The etch step (*O)SiF3 + PF3(g) → *OPF2 + SiF4(g) (PF3 breaking the last Si-O back bond; once the site has reacted with 1 HF) on OH-terminated α-quartz SiO2(0001) (geminal silanols, 9.7 OH/nm²) (periodic slab with a lateral area of 1.44 nm²) was studied in transition-state theory on r2SCAN+rVV10 (remark: this method missed its lab check on barriers), where its decadic logarithm of the barrier-crossing frequency per vacant site in s⁻¹ from the gas at 1 Torr and 25 °C equals -35.7, its decadic logarithm of the barrier-crossing frequency per vacant site in s⁻¹ from the gas at 1 Torr and 250 °C equals -20.7, its decadic logarithm of the barrier-crossing frequency per vacant site in s⁻¹ from the gas at 1 Torr and 600 °C equals -12.5, its log₁₀[k(25 °C)/s⁻¹] for reaction from the adsorbed complex equals -28.2 and its log₁₀[k(250 °C)/s⁻¹] for reaction from the adsorbed complex equals -11.9.
Within transition-state theory on r2SCAN+rVV10, the reaction N-AlMe(NH2)* + NH3 → N-Al(NH2)2* + CH4 (co-reactant's ligand exchange; following N-H* + AlMe3 → N-AlMe2* + CH4 and then N-AlMe2* + NH3 → N-AlMe(NH2)* + CH4; the grafted Al is bonded to one N and two NH2 of the surface) on (0001) surface of β-Si3N4 covered with NH2 (6.0 nm⁻²) and NH (6.0 nm⁻²) (periodic cell with a 1.50 nm² cross section) (remark: this method missed its lab check on barriers) is found to have a log10 of the number of barrier crossings per second per free site from the gas at 1 Torr and 100 °C of -11.8, a log10 of the number of barrier crossings per second per free site from the gas at 1 Torr and 200 °C of -8.8, a log10 of the number of barrier crossings per second per free site from the gas at 1 Torr and 300 °C of -6.7, a log10 of the number of barrier crossings per second per free site from the gas at 1 Torr and 400 °C of -5.3, a log10(kf/s⁻¹) at 100 °C starting from the adsorbed pre-reaction complex of -7.6 and a log10(kf/s⁻¹) at 200 °C starting from the adsorbed pre-reaction complex of -3.5.
Within transition-state theory on RPBE//r2SCAN+rVV10, the reaction Si-H* + AlMe2Cl → Si-Me* + AlHMeCl (ligand's swap with surface hydrogen) on Si(100)-2×1 slab with the dangling bond of every dimer atom saturated by one H (periodic cell with a 1.18 nm² cross section) (remark: not checked against measurements) is found to have a log10 of the number of barrier crossings per second per free site from the gas at 1 Torr and 100 °C of -21.1, a log10 of the number of barrier crossings per second per free site from the gas at 1 Torr and 200 °C of -16.7, a log10 of the number of barrier crossings per second per free site from the gas at 1 Torr and 300 °C of -13.8 and a log10 of the number of barrier crossings per second per free site from the gas at 1 Torr and 400 °C of -11.8.